Task: estimate the HSE06 result for the P_{B} defect in monoclinic Al7BN8 (space group Cm) (ordered phase of the alloy) (remark: the host's gap may be too narrow).
Answer: (2+/0) level relative to the valence band maximum 3.33 eV, (2+/0) level's depth below the conduction band minimum 1.72 eV, (0/2−) level relative to the valence band maximum 4.01 eV and (0/2−) level's depth below the conduction band minimum 1.04 eV

Task: estimate the HISS result for the Sb_{N} defect in beta-Si3N4 (nitrogen site having 3 silicon neighbours, mean distance 1.74 Å, excess of spin-up over spin-down worth 1 μB at charge +3 and 0 μB at charge +2, charge +2 relaxed to a metastable form) (remark: it has rearranged away from the named sites; this method missed its lab check).
Answer: (3+/2+) level relative to the valence band maximum 0.88 eV and (3+/2+) level's depth below the conduction band minimum 5.74 eV

Task: estimate the DD-r²SCAN result for Ga on Sn's site in rutile SnO2 (space group P42/mnm) (in its lowest form at each charge) (remark: not checked against measurements).
Answer: (+/0) level relative to the valence band maximum 1.00 eV, pressure coefficient of the (+1/0) charge transition level with respect to the valence band edge -9 meV/GPa and pressure coefficient of the depth of the (+1/0) charge transition level below the conduction band edge 62 meV/GPa

Task: estimate the DD-r²SCAN result for V_{N}–Sn_{Ga} in wurtzite GaN (space group P63mc) (total magnetic moment 0 μB for q = +2 and 1 μB for q = +1).
Answer: (2+/+) level relative to the valence band maximum 2.72 eV and (2+/+) level's depth below the conduction band minimum 0.98 eV

Q: What does r²SCAN give for Mg on Hf's site next to interstitial H in HfO2 (space group Pca21) (in its lowest form at each charge) (remark: the pair may not be bound; not checked against measurements)?
A: The (−/3−) level relative to the valence band maximum is 3.68 eV, the pressure coefficient of the (-1/-3) charge transition level with respect to the valence band edge is 15 meV/GPa and the pressure coefficient of the depth of the (-1/-3) charge transition level below the conduction band edge is -4 meV/GPa.

Q: What does DD-r²SCAN give for the Mn_{Zr} defect in monoclinic ZrO2 (ground-state structure at each charge state q) (remark: not checked against measurements)?
A: The (−/2−) level relative to the valence band maximum is 3.10 eV, the pressure coefficient of the (-1/-2) charge transition level with respect to the valence band edge is 28 meV/GPa and the pressure coefficient of the depth of the (-1/-2) charge transition level below the conduction band edge is -27 meV/GPa.

Q: What does HSE06 give for a substitutional nitrogen impurity (N_O) in an amorphous oxide of In and Zn in the atomic ratio 1:5 (averaged over sites) (remark: a learned potential made the glass; not checked against measurements, and a related check on crystals missed)?
A: The (+/−) level relative to the valence band maximum is 1.46 eV.

Q: What does G₀W₀@r²SCAN + r²SCAN+rVV10 relaxation energies give for the Ti_{Mo} defect in 2H-MoS2 (space group P63/mmc) (remark: less sure for a partly filled d or f shell; not converged with the cell's size; not checked against measurements)?
A: The (−/2−) level relative to the valence band maximum is 0.84 eV.

Q: What does DD-RSH-CAM give for the Cu_{Sc} defect in cubic Sc2O3 (8a site, CN = 6 (O), d_avg = 2.12 Å) (remark: less sure for a partly filled d or f shell; the host's gap may be too wide; this method missed its lab check)?
A: The (2+/0) level relative to the valence band maximum is 1.16 eV, the (2+/0) level's depth below the conduction band minimum is 6.11 eV, the (0/−) level relative to the valence band maximum is 2.14 eV, the (0/−) level's depth below the conduction band minimum is 5.14 eV, the (−/2−) level relative to the valence band maximum is 5.77 eV and the (−/2−) level's depth below the conduction band minimum is 1.51 eV.

Q: What does DD-RSH-CAM give for the O_{i} defect in 4H-SiC (remark: a lower state may be missing; this method missed its lab check)?
A: The (0/2−) level relative to the valence band maximum is 2.58 eV and the (0/2−) level's depth below the conduction band minimum is 0.76 eV.

Q: What does r²SCAN give for the Si_{i} defect in Si-I (ground-state structure at each charge state q)?
A: The (2+/0) level relative to the valence band maximum is 0.45 eV, the pressure coefficient of the (+2/0) charge transition level with respect to the valence band edge is 0 meV/GPa and the pressure coefficient of the depth of the (+2/0) charge transition level below the conduction band edge is -18 meV/GPa.

Task: estimate the DD-r²SCAN result for interstitial Mo in alpha-Al2O3 (space group R-3c) (in its lowest form at each charge) (remark: not checked against measurements).
Answer: (2+/+) level relative to the valence band maximum 6.30 eV, pressure coefficient of the (+2/+1) charge transition level with respect to the valence band edge -8 meV/GPa and pressure coefficient of the depth of the (+2/+1) charge transition level below the conduction band edge 59 meV/GPa

Task: estimate the DD-RSH-CAM result for the W_{Dy} defect in cubic Dy2O3 (8a site, CN = 6 (O), d_avg = 2.28 Å) (remark: spin-orbit coupling matters here, and is left out; less sure for a partly filled d or f shell; the host's gap may be too wide).
Answer: (3+/2+) level relative to the valence band maximum 3.47 eV, (3+/2+) level's depth below the conduction band minimum 3.27 eV, (2+/+) level relative to the valence band maximum 4.33 eV, (2+/+) level's depth below the conduction band minimum 2.41 eV, (+/0) level relative to the valence band maximum 4.97 eV and (+/0) level's depth below the conduction band minimum 1.77 eV

Q: What does DD-RSH-CAM give for the P_{i} defect in orthorhombic GeAsSe (space group Pnna) (remark: a lower state may be missing; a charge may not be stable; this method missed its lab check)?
A: The (+/0) level relative to the valence band maximum is 0.92 eV, the (+/0) level's depth below the conduction band minimum is 1.56 eV, the (0/−) level relative to the valence band maximum is 1.14 eV and the (0/−) level's depth below the conduction band minimum is 1.34 eV.

Task: estimate the r²SCAN result for the Ga_{C} defect in diamond (C) (total magnetic moment 1 μB for q = 0 and 0 μB for q = -1) (remark: this method missed its lab check).
Answer: (0/−) level relative to the valence band maximum 0.66 eV and (0/−) level's depth below the conduction band minimum 3.69 eV

Q: What does r²SCAN with HSE06 band edges give for the B_{i} defect in low quartz (SiO2) (remark: a lower state may be missing; an unsure finite-size correction; the host's gap may be too narrow)?
A: The (3+/+) level relative to the valence band maximum is 2.56 eV and the (3+/+) level's depth below the conduction band minimum is 5.24 eV.